DFT results

[DFT (PBEsol)] zincblende indium phosphide, hydrogen at an interstitial site (H_i), in the q = +1 charge state (remark: rough, as an atom is too loosely held to be harmonic): H–P stretching force constant for the nearest P atom = 17.0 eV/Å², H–In stretching force constant for the nearest In atom = 0.8 eV/Å², H–In stretching force constant for the 2nd to 4th nearest In atoms = 0.1 eV/Å²
[DFT (PBEsol)] zinc-blende AlP (F-43m), interstitial H, charge +1 (remark: rough, as an atom is too loosely held to be harmonic; rough, as it relaxed to another structure than r2SCAN's; that move may be an artifact of one k-point): H–P stretching force constant for the nearest P atom = 15.5 eV/Å², H–Al stretching force constant for the nearest Al atom = 1.5 eV/Å², k_stretch(H–P) for the 2nd closest P atom to H = 0.5 eV/Å², H–Al stretching force constant for the 2nd to 3rd nearest Al atoms = 0.3 eV/Å²